Simulation summary

formula, symmetry, system, method, remark, result
orthorhombic SnAg2S2Te(1 0 0) surface, Cmc2_1, 6.1 Å film, HISS, -, "calculated direct gap E_g,dir 2.671 eV"
hexagonal triuranium octoxide(10-10) surface, -, 5.9 Å film, DFT-HSE06, -, ionization potential 4.24 eV
monoclinic BiCd2Ag3O6(0 1 0) surface, C2/m, 10.1 Å film, WC, -, density of states N(E) averaged over approximately E_F ± 0.2 eV 0.268 states/eV per atom
Pd4AgSn, C2/m, "(100) surface, 16.8 Å film", DFT-PBEsol, -, electron work function 4.61 eV
triclinic LiK2BO3, P1, "N_{O} (site 3 of 3), 1 in 18", SevenNet-0 (machine-learned potential), -, energy of substitution 4.92 eV
HgZn5S4Se2, P1, -, HSEsol, -, calculated largest E_g near the Fermi energy 1.819 eV; calculated HOMO-LUMO energy gap ΔE_HL 1.819 eV
Fe3Pt2Ni5, P4/mmm, -, DFT-PBEsol, -, lowest ω_opt(Γ) (< 0 if imaginary) 50.94 cm-1
tetragonal W3Si4, I4/mmm, "Zn_{Si} (10-fold site), 12.5% Zn", rMS-RPBEl, -, density of states N(E) averaged over approximately E_F ± 0.4 eV 0.291 states/eV per atom
Bi2O2Se, I4/mmm, "Te substituting for Se, 12.5% Te", HISS+SOC, -, calculated largest E_g near the Fermi energy 0.800 eV; calculated HOMO-LUMO energy gap ΔE_HL 0.800 eV
Hf4TiC5, I4/m, -, DFT-PBEsol, without LO-TO splitting, top zone-centre optical mode 660 cm-1
La5Sb3Br, P63/mcm, "neutral La vacancy (8-fold site), 36-atom cell, from the pure elements", DFT-r2SCAN, -, ΔE_f 1.47 eV
hexagonal InSc2Se(11-20) surface, P6_3/mmc, 3.6 Å film, BEEF-vdW, -, electron work function 3.87 eV